DFT results

When MoOCl4 adsorbed on amorphous HfO2 with 6.7 OH per nm² (1.19 nm² cell) is calculated with transition-state theory on r²SCAN+rVV10 (remark: not checked against measurements; includes a rearrangement of the surface; one patch of a glass that a learned potential made), the Arrhenius activation energy of molecular desorption (250 °C) is 2.07 eV, the log10 of the prefactor of molecular desorption in s⁻¹ (250 °C) is 17.8, the log10 of the rate constant of molecular desorption in s⁻¹ (150 °C) is -6.9, the log10 of the rate constant of molecular desorption in s⁻¹ (250 °C) is -2.2, the log10 of the rate constant of molecular desorption in s⁻¹ (350 °C) is 1.0 and the log10 of the rate constant of molecular desorption in s⁻¹ (450 °C) is 3.3.
When RuO4 adsorbed on a full inhibitor layer of 1-octanethiol (bound by OctSH → C8H17S* + ½ H2; 5.6 per nm²), less one molecule per cell, on pristine TiN(100) (lateral cell area: 1.78 nm²) is calculated with transition-state theory on r²SCAN+rVV10 (remark: not checked against measurements; the reference layer relaxed to a lower form; with estimated vibrations), the Arrhenius activation energy of molecular desorption (250 °C) is 5.78 eV, the log10 of the prefactor of molecular desorption in s⁻¹ (250 °C) is 17.8, the log10 of the rate constant of molecular desorption in s⁻¹ (150 °C) is -51.1, the log10 of the rate constant of molecular desorption in s⁻¹ (250 °C) is -37.9 and the log10 of the rate constant of molecular desorption in s⁻¹ (350 °C) is -29.0.
We ran transition-state theory on optB88-vdW//r²SCAN+rVV10 on HfCl4 adsorbed on a full inhibitor layer of pyridine (bound by pyridine → C5H4N* + H*; 2.0 per nm²) on amorphous MoO3 with 4.1 OH per nm² (a model of molybdenum's native oxide) (1.46 nm² cell) (remark: not checked against measurements; its electronic state is in doubt; one patch of a glass that a learned potential made; with estimated vibrations) and found that its Arrhenius activation energy of molecular desorption (250 °C) is 2.06 eV, its log10 of the rate constant of molecular desorption in s⁻¹ (150 °C) is -6.7, its log10 of the rate constant of molecular desorption in s⁻¹ (250 °C) is -2.0 and its log10 of the rate constant of molecular desorption in s⁻¹ (350 °C) is 1.2.
When AlCl3 adsorbed on a full inhibitor layer of aniline (bound by aniline → C6H6N* + ½ H2; 2.6 per nm²) on bare molybdenum(110) (lateral cell area: 1.54 nm²) is calculated with transition-state theory on r²SCAN+rVV10 (remark: not checked against measurements; with estimated vibrations), the Arrhenius activation energy of molecular desorption (250 °C) is 1.78 eV, the log10 of the prefactor of molecular desorption in s⁻¹ (250 °C) is 16.9, the log10 of the rate constant of molecular desorption in s⁻¹ (150 °C) is -4.4, the log10 of the rate constant of molecular desorption in s⁻¹ (250 °C) is -0.3 and the log10 of the rate constant of molecular desorption in s⁻¹ (350 °C) is 2.5.
When MoCl5 adsorbed on a full inhibitor layer of phenol (bound by phenol + OH* → C6H5O* + H2O; 4.1 per nm²), less one molecule per cell, on amorphous SiO2 with 4.1 OH per nm² (1.45 nm² cell) is calculated with transition-state theory on rev-vdW-DF2//r²SCAN+rVV10 (remark: not checked against measurements; one patch of a glass that a learned potential made; the slab has a lower form; with estimated vibrations), the Arrhenius activation energy of molecular desorption (400 °C) is 0.47 eV, the log10 of the rate constant of molecular desorption in s⁻¹ (250 °C) is 12.0 and the log10 of the rate constant of molecular desorption in s⁻¹ (400 °C) is 13.0.
When tetrakis(dimethylamido)zirconium adsorbed on disordered RuO2 on Ru(0001) with an OH density of 3.8 nm⁻² (ruthenium native-oxide model) (lateral cell area: 1.57 nm²) is calculated with transition-state theory on optB88-vdW//r²SCAN+rVV10 (remark: not checked against measurements; includes a change of the surface's moments; includes a rearrangement of the surface; its electronic state is in doubt; one patch of a glass that a learned potential made), the Arrhenius activation energy of molecular desorption (250 °C) is 3.30 eV, the log10 of the rate constant of molecular desorption in s⁻¹ (150 °C) is -16.4, the log10 of the rate constant of molecular desorption in s⁻¹ (250 °C) is -8.9, the log10 of the rate constant of molecular desorption in s⁻¹ (350 °C) is -3.8 and the log10 of the rate constant of molecular desorption in s⁻¹ (450 °C) is -0.1.
When bis(ethylcyclopentadienyl)ruthenium adsorbed on a full inhibitor layer of 1-hexene (bound by BuCHCH2 → C6H11* + ½ H2; 2.7 per nm²) on bare copper(111) (lateral cell area: 1.48 nm²) is calculated with transition-state theory on r²SCAN+rVV10 (remark: not checked against measurements; with estimated vibrations), the Arrhenius activation energy of molecular desorption (250 °C) is 0.79 eV, the log10 of the prefactor of molecular desorption in s⁻¹ (250 °C) is 18.2, the log10 of the rate constant of molecular desorption in s⁻¹ (150 °C) is 8.8, the log10 of the rate constant of molecular desorption in s⁻¹ (250 °C) is 10.7 and the log10 of the rate constant of molecular desorption in s⁻¹ (350 °C) is 11.9.
We ran transition-state theory on HSE06-D3(BJ)//r²SCAN+rVV10 on methoxo(methyl)bis(methylcyclopentadienyl)hafnium adsorbed on Si(100)-(2×1), with one NH2 and one H on each dimer, and every NH2 on the same side of the row (1.18 nm² cell) (remark: not checked against measurements; crowded by its periodic images) and found that its Arrhenius activation energy of molecular desorption (250 °C) is 0.80 eV, its log10 of the rate constant of molecular desorption in s⁻¹ (150 °C) is 10.0, its log10 of the rate constant of molecular desorption in s⁻¹ (250 °C) is 11.8 and its log10 of the rate constant of molecular desorption in s⁻¹ (350 °C) is 13.0.
We ran transition-state theory on optB88-vdW//r²SCAN+rVV10 on MoO2Cl2 adsorbed on a full inhibitor layer of aniline (bound by aniline + OH* → C6H6N* + H2O; 3.3 per nm²), less one molecule per cell, on (0001) facet of hexagonal La2O3 bearing 10.0 hydroxyl (OH) groups per square nanometer (lateral cell area: 1.20 nm²) (remark: not checked against measurements; the slab has a lower form; the surface has many forms, and lower ones may exist; with estimated vibrations) and found that its Arrhenius activation energy of molecular desorption (400 °C) is 1.51 eV, its log10 of the rate constant of molecular desorption in s⁻¹ (250 °C) is 3.8, its log10 of the rate constant of molecular desorption in s⁻¹ (400 °C) is 7.1 and its log10 of the rate constant of molecular desorption in s⁻¹ (550 °C) is 9.1.
When triethylaluminium adsorbed on a full inhibitor layer of butanethiol (bound by BuSH → C4H9S* + ½ H2; 6.1 per nm²), less one molecule per cell, on bare tungsten(110) (lateral cell area: 1.48 nm²) is calculated with transition-state theory on r²SCAN+rVV10 (remark: not checked against measurements; the reference layer relaxed to a lower form; with estimated vibrations), the Arrhenius activation energy of molecular desorption (250 °C) is 0.49 eV, the log10 of the prefactor of molecular desorption in s⁻¹ (250 °C) is 17.5, the log10 of the rate constant of molecular desorption in s⁻¹ (150 °C) is 11.7 and the log10 of the rate constant of molecular desorption in s⁻¹ (250 °C) is 12.8.
When tetrakis(tert-butoxo)hafnium adsorbed on non-crystalline Al2O3 with an areal fluorine density of 7.2 atoms nm⁻² (lateral cell area: 2.22 nm²) is calculated with transition-state theory on HSE06-D3(BJ)//r²SCAN+rVV10 (remark: not checked against measurements; includes a rearrangement of the surface; one patch of a glass that a learned potential made; the slab has a lower form), the Arrhenius activation energy of molecular desorption (250 °C) is 2.59 eV, the log10 of the rate constant of molecular desorption in s⁻¹ (150 °C) is -7.3, the log10 of the rate constant of molecular desorption in s⁻¹ (250 °C) is -1.3, the log10 of the rate constant of molecular desorption in s⁻¹ (350 °C) is 2.7 and the log10 of the rate constant of molecular desorption in s⁻¹ (450 °C) is 5.5.
When bis(cyclopentadienyl)dihydridomolybdenum adsorbed on a full inhibitor layer of acetic acid (bound by AcOH + NH2* → C2H3O2* + NH3; 4.3 per nm²) on a-Si3N4 with 4.3 NH2/nm² and 4.3 NH/nm² (lateral cell area: 1.16 nm²) is calculated with transition-state theory on optB88-vdW//r²SCAN+rVV10 (remark: not checked against measurements; one patch of a glass that a learned potential made; the slab has a lower form; with estimated vibrations), the Arrhenius activation energy of molecular desorption (250 °C) is 0.92 eV, the log10 of the rate constant of molecular desorption in s⁻¹ (150 °C) is 6.0, the log10 of the rate constant of molecular desorption in s⁻¹ (250 °C) is 8.2 and the log10 of the rate constant of molecular desorption in s⁻¹ (350 °C) is 9.6.
When MoO2Cl2 adsorbed on a full inhibitor layer of (dimethylamino)trimethylsilane (bound by SiMe3(NMe2) → SiC3H9* + C2H6N*; 1.1 per nm²) on O-precovered Ru(0001) (θ = 0.25 ML, hcp hollows, 2×2 structure) (lateral cell area: 1.76 nm²) is calculated with transition-state theory on rev-vdW-DF2//r²SCAN+rVV10 (remark: not checked against measurements; its electronic state is in doubt; the inhibitors move aside, over an unknown barrier; with estimated vibrations), the Arrhenius activation energy of molecular desorption (400 °C) is 1.13 eV, the log10 of the rate constant of molecular desorption in s⁻¹ (250 °C) is 6.2, the log10 of the rate constant of molecular desorption in s⁻¹ (400 °C) is 8.7 and the log10 of the rate constant of molecular desorption in s⁻¹ (550 °C) is 10.2.
When H2 adsorbed on AlN(0001), with NH2 on three in four of the top Al atoms and NH3 on the rest, carrying the product of N-H* + Ru(dmpd)2 → N-Ru(dmpd)* + Hdmpd (lateral cell area: 1.00 nm²) is calculated with transition-state theory on optB88-vdW//r²SCAN+rVV10 (remark: not checked against measurements; the polar slab has an unscreened field; the precursor's own reaction is doubtful; the reference surface relaxed to a lower form), the Arrhenius activation energy of molecular desorption (250 °C) is 0.02 eV, the log10 of the rate constant of molecular desorption in s⁻¹ (150 °C) is 11.5, the log10 of the rate constant of molecular desorption in s⁻¹ (250 °C) is 11.6, the log10 of the rate constant of molecular desorption in s⁻¹ (350 °C) is 11.6 and the log10 of the rate constant of molecular desorption in s⁻¹ (450 °C) is 11.6.
When bis(ethylcyclopentadienyl)ruthenium adsorbed on a full inhibitor layer of trimethoxy(propyl)silane (bound by Si(nPr)(OMe)3 → SiC6H15O3* + ½ H2; 1.4 per nm²) on bare cobalt(0001) (lateral cell area: 1.47 nm²) is calculated with transition-state theory on r²SCAN+rVV10 (remark: not checked against measurements; the inhibitors move aside, over an unknown barrier; with estimated vibrations), the Arrhenius activation energy of molecular desorption (250 °C) is 0.81 eV, the log10 of the prefactor of molecular desorption in s⁻¹ (250 °C) is 18.2, the log10 of the rate constant of molecular desorption in s⁻¹ (150 °C) is 8.5, the log10 of the rate constant of molecular desorption in s⁻¹ (250 °C) is 10.4 and the log10 of the rate constant of molecular desorption in s⁻¹ (350 °C) is 11.6.
We ran transition-state theory on rev-vdW-DF2//r²SCAN+rVV10 on tricarbonyl(2,3-dimethylbutadiene)ruthenium adsorbed on amorphous InGaZnO4 surface bearing 6.9 OH groups per nm² (lateral cell area: 1.16 nm²) (remark: not checked against measurements; one patch of a glass that a learned potential made; the slab has a lower form) and found that its Arrhenius activation energy of molecular desorption (250 °C) is 0.62 eV, its log10 of the rate constant of molecular desorption in s⁻¹ (150 °C) is 10.6, its log10 of the rate constant of molecular desorption in s⁻¹ (250 °C) is 12.0 and its log10 of the rate constant of molecular desorption in s⁻¹ (350 °C) is 13.0.
We ran transition-state theory on optB88-vdW//r²SCAN+rVV10 on bis(ethylcyclopentadienyl)ruthenium adsorbed on a full inhibitor layer of butanethiol (bound by BuSH → C4H9S* + ½ H2; 6.5 per nm²), less one molecule per cell, on bare NiAl(110) (0.92 nm² cell) (remark: not checked against measurements; the reference layer relaxed to a lower form; with estimated vibrations) and found that its Arrhenius activation energy of molecular desorption (250 °C) is 0.92 eV, its log10 of the rate constant of molecular desorption in s⁻¹ (150 °C) is 7.2, its log10 of the rate constant of molecular desorption in s⁻¹ (250 °C) is 9.3 and its log10 of the rate constant of molecular desorption in s⁻¹ (350 °C) is 10.8.
When MoCl5 adsorbed on a full inhibitor layer of butylphosphonic acid (bound by BuPO3H2 → PC4H10O3* + H*; 2.8 per nm²), less one molecule per cell, on wurtzite CoO(0001) with 5.7 bridging OH per nm² (a model of cobalt's native oxide) (1.40 nm² cell) is calculated with transition-state theory on r²SCAN+rVV10 (remark: not checked against measurements; its electronic state is in doubt; with estimated vibrations), the Arrhenius activation energy of molecular desorption (400 °C) is 2.37 eV, the log10 of the prefactor of molecular desorption in s⁻¹ (400 °C) is 17.7, the log10 of the rate constant of molecular desorption in s⁻¹ (250 °C) is -5.2, the log10 of the rate constant of molecular desorption in s⁻¹ (400 °C) is -0.1 and the log10 of the rate constant of molecular desorption in s⁻¹ (550 °C) is 3.2.
When MoCl5 adsorbed on a full inhibitor layer of aniline (bound by aniline → C6H6N* + ½ H2; 3.0 per nm²), less one molecule per cell, on bare rhodium(111) (lateral cell area: 0.99 nm²) is calculated with transition-state theory on r²SCAN+rVV10 (remark: not checked against measurements; r2SCAN+rVV10's magnetism here may be an artefact; with estimated vibrations), the Arrhenius activation energy of molecular desorption (400 °C) is 3.10 eV, the log10 of the prefactor of molecular desorption in s⁻¹ (400 °C) is 18.4, the log10 of the rate constant of molecular desorption in s⁻¹ (250 °C) is -11.5, the log10 of the rate constant of molecular desorption in s⁻¹ (400 °C) is -4.8 and the log10 of the rate constant of molecular desorption in s⁻¹ (550 °C) is -0.6.
When HfCl4 adsorbed on a full inhibitor layer of aniline (bound by aniline → aniline*; 1.3 per nm²) on bare iridium(111) (lateral cell area: 1.59 nm²) is calculated with transition-state theory on optB88-vdW//r²SCAN+rVV10 (remark: not checked against measurements; with estimated vibrations), the Arrhenius activation energy of molecular desorption (250 °C) is 2.45 eV, the log10 of the rate constant of molecular desorption in s⁻¹ (150 °C) is -11.9, the log10 of the rate constant of molecular desorption in s⁻¹ (250 °C) is -6.3 and the log10 of the rate constant of molecular desorption in s⁻¹ (350 °C) is -2.5.
We ran transition-state theory on rev-vdW-DF2//r²SCAN+rVV10 on (cyclopentadienyl)trimethoxohafnium adsorbed on bare (001) face of TiSi2 in the C54 structure (Strukturbericht notation) (lateral cell area: 1.57 nm²) (remark: not checked against measurements; the slab has a lower form) and found that its Arrhenius activation energy of molecular desorption (250 °C) is 3.19 eV, its log10 of the rate constant of molecular desorption in s⁻¹ (150 °C) is -15.5, its log10 of the rate constant of molecular desorption in s⁻¹ (250 °C) is -8.3, its log10 of the rate constant of molecular desorption in s⁻¹ (350 °C) is -3.3 and its log10 of the rate constant of molecular desorption in s⁻¹ (450 °C) is 0.2.
When H2 adsorbed on O-Mo(C6H6)(C6H6·H)*-decorated amorphous Ta2O5 (4.7 OH per nm²), made by O-H* + Mo(C6H6)2 → O-Mo(C6H6)(C6H6·H)* (lateral cell area: 1.27 nm²) is calculated with transition-state theory on HSE06-D3(BJ)//r²SCAN+rVV10 (remark: not checked against measurements; one patch of a glass that a learned potential made; the slab has a lower form), the Arrhenius activation energy of molecular desorption (250 °C) is 0.00 eV, the log10 of the rate constant of molecular desorption in s⁻¹ (150 °C) is 12.5, the log10 of the rate constant of molecular desorption in s⁻¹ (250 °C) is 12.5, the log10 of the rate constant of molecular desorption in s⁻¹ (350 °C) is 12.5 and the log10 of the rate constant of molecular desorption in s⁻¹ (450 °C) is 12.5.
We ran transition-state theory on rev-vdW-DF2//r²SCAN+rVV10 on tricarbonyl(trimethylenemethane)ruthenium adsorbed on a full inhibitor layer of (dimethylamino)trimethylsilane (bound by SiMe3(NMe2) + H* → SiC3H9* + C2H7N; 2.8 per nm²), less one molecule per cell, on OH-terminated wurtzite ZnO(0001) with a bridging hydroxyl density of 5.6 nm⁻² (lateral cell area: 1.44 nm²) (remark: not checked against measurements; the polar slab has an unscreened field; with estimated vibrations) and found that its Arrhenius activation energy of molecular desorption (250 °C) is 0.55 eV, its log10 of the rate constant of molecular desorption in s⁻¹ (150 °C) is 11.0, its log10 of the rate constant of molecular desorption in s⁻¹ (250 °C) is 12.2 and its log10 of the rate constant of molecular desorption in s⁻¹ (350 °C) is 13.1.
We ran transition-state theory on r²SCAN+rVV10 on MoO2Cl2 adsorbed on a full inhibitor layer of bis(dimethylamino)dimethylsilane (bound by SiMe2(NMe2)2 → SiC4H12N* + C2H6N*; 1.3 per nm²) on distorted cubic TaN(100), bare (lateral cell area: 1.54 nm²) (remark: not checked against measurements; its electronic state is in doubt; the ideal slab's distortion is peculiar to this cell; with estimated vibrations) and found that its Arrhenius activation energy of molecular desorption (400 °C) is 5.34 eV, its log10 of the prefactor of molecular desorption in s⁻¹ (400 °C) is 19.8, its log10 of the rate constant of molecular desorption in s⁻¹ (250 °C) is -31.7, its log10 of the rate constant of molecular desorption in s⁻¹ (400 °C) is -20.2 and its log10 of the rate constant of molecular desorption in s⁻¹ (550 °C) is -13.0.